DFT (LDA) gives YScTa2Ir4Sb2P2 (Pm) (remark: doubtful: it includes the strain energy of another functional's geometry) a formation energy referenced to the Pm phases of YScTa2Ir4Sb4 and YScTa2Ir4P4 of 38.82 meV/atom.